1. reaction of Si(OH)3-OH with HF in water that breaks the Si-O bond, 1 further explicit water, etchant at 1 mol/L, associative path: B3LYP-D4/C-PCM (remark: this method missed its lab check) Gibbs energy rise at 25 °C (between the two points that set ωB97M-V's barrier) 86.5 kJ/mol
2. Si–O bond cleavage in SiH2(OH)–OSiH3 (HSQ cluster model) by OH⁻ in aqueous solution, 1 M etchant, 3 more waters treated explicitly, associative channel: B3LYP-D4/C-PCM (remark: this method missed its lab check) Gibbs energy rise at 25 °C (between the two points that set ωB97M-V's barrier) 54.8 kJ/mol
3. Si-N bond breaking by HF2⁻ (aqueous, SiO_xN_y cluster model Si(NHSiH3)(OSiH3)(OH)-NHSiH3), 1 M etchant, 3 more waters treated explicitly, associative channel: B3LYP-D4/C-PCM (remark: this method missed its lab check; ωB97M-V's Si-N barriers are far below those from measured etch rates) Gibbs energy rise at 25 °C (between the two points that set ωB97M-V's barrier) 53.0 kJ/mol
4. aqueous-phase attack of the HF2⁻ ion that cleaves the Si–N bond of Si(NH2)3-NHSiH3 (a cluster representing silicon nitride), 1 M etchant, 3 more waters treated explicitly, associative channel: B3LYP-D4/C-PCM (remark: this method missed its lab check; probably overstates the barrier, as another protonated group would leave first; ωB97M-V's Si-N barriers are far below those from measured etch rates) Gibbs energy rise at 25 °C (between the two points that set ωB97M-V's barrier) 57.6 kJ/mol
5. silicon oxidation by aqueous H2SO5 in the cluster approximation (Si-Si bond of SiH2(SiH3)-SiH3), +3 explicit H2O, [preassociated etchant] = 1 M, one-step oxidation: B3LYP-D4/C-PCM (remark: this method missed its lab check) Gibbs energy rise at 25 °C (between the two points that set ωB97M-V's barrier) 110.8 kJ/mol
6. OH⁻-induced Si–N bond scission at the SiF2-NH unit of the silicon nitride model ring SiF2NH(SiH2NH)2 in water, 1 M etchant, 3 more waters treated explicitly, associative channel: B3LYP-D4/C-PCM (remark: this method missed its lab check; ωB97M-V's Si-N barriers are far below those from measured etch rates) Gibbs energy rise at 25 °C (between the two points that set ωB97M-V's barrier) 58.2 kJ/mol
7. aqueous-phase HCl attack cleaving the Ge–N linkage of the Ge(OH)3-NHGe(OH)3 cluster representing an oxidized germanium nitride surface, associative mechanism, 3 additional explicit waters, preformed etchant complex at 1 mol/L: B3LYP-D4/C-PCM (remark: this method missed its lab check) Gibbs energy rise at 25 °C (between the two points that set ωB97M-V's barrier) 27.9 kJ/mol
8. aqueous SiF3-SnH3 + OH⁻ reaction (Si–Sn cleavage, SiGeSn cluster model), 1 M etchant, 3 more waters treated explicitly, associative channel: B3LYP-D4/C-PCM (remark: this method missed its lab check; rough, as its top isn't a saddle) Gibbs energy rise at 25 °C (between the two points that set ωB97M-V's barrier) 36.5 kJ/mol
9. aqueous cleavage of the Si-F bond of Si(OSiH3)3-F (a cluster model of fluorinated SiO2) by NH3, 1 M etchant, 3 more waters treated explicitly, associative channel: B3LYP-D4/C-PCM (remark: this method missed its lab check) Gibbs energy rise at 25 °C (between the two points that set ωB97M-V's barrier) 90.5 kJ/mol
10. hydrolysis of the Ge–Si bond in the SiGe cluster model Ge(GeH3)2(OH)-SiH3 by H2O in aqueous solution, direct mechanism in pure water, no adduct, 3 extra explicit H2O: B3LYP-D4/C-PCM (remark: this method missed its lab check; ωB97M-V's barriers for Ge and SiGe are far above those from measured etch rates) Gibbs energy rise at 25 °C (between the two points that set ωB97M-V's barrier) 172.1 kJ/mol
11. Si-Si bond scission by HF(aq) in SiH2(OH)-Si(SiH3)2GeH3 (a molecular model of SiGe), 1 M etchant, 3 more waters treated explicitly, associative channel: B3LYP-D4/C-PCM (remark: this method missed its lab check) Gibbs energy rise at 25 °C (between the two points that set ωB97M-V's barrier) 67.4 kJ/mol
12. aqueous cleavage of the Al-O bond of Al(OH)2(H2O)-OSi(OH)3 (a cluster model of a silicate of Al) by water, hydrolytic cleavage in neat water with 3 additional explicit waters: B3LYP-D4/C-PCM (remark: this method missed its lab check; the metal has fewer neighbors than in many solids, so may react far more easily than its film; the metal may hold too few waters; ωB97M-V's barriers on metals are below measured ones; forms with a further bridge, which can be much lower, were left out) Gibbs energy rise at 25 °C (between the two points that set ωB97M-V's barrier) 51.5 kJ/mol